At the LDA on r²SCAN+rVV10 geometries level, a free-standing (10-10) film of 6 cation layers cut from wurtzite (P63mc) AlN (3×2 cell, bare, doped with 1 La for Al per 92 Å² cell, dopants in the second cation layer) (remark: the same calculation in r2SCAN+rVV10 missed its lab check) shows an energy of segregation from the slab's innermost layers (negative when energetically favourable) of -0.584 eV per La.
According to PBEsol on r²SCAN+rVV10 geometries, a free-standing (111) slab of polar orthorhombic (Pca21) HfO2 with 6 cation layers (polar axis c, with 1 × (OH⁻ added on the positive face and H⁺ added on the negative face), doped with 1 La for Hf and 1 interstitial H per 45 Å² cell, dopants in the outermost cation layer at the polarization's negative face) (remark: the same calculation in r2SCAN+rVV10 missed its lab check) has an energy of segregation from the slab's innermost layers (negative when energetically favourable) of -2.171 eV per La.